- Ti3NiSi4 (Pm): rev-vdW-DF2 density of states within about 0.4 eV of the Fermi level 0.520 states/eV per atom
- HfO$_{2}$ (Pca2$_{1}$), neutral O vacancy (3-fold site), 24-atom cell, O-rich: SevenNet-0+D3(BJ) (machine-learned potential) formation energy 7.41 eV